Simulation summary

Crystal, Space group, Case, Method, Density of states within about 0.2 eV of the Fermi level [states/eV per atom]
NbW2AgAl5, C2, -1% biaxial strain in the (100) plane, WC, 0.557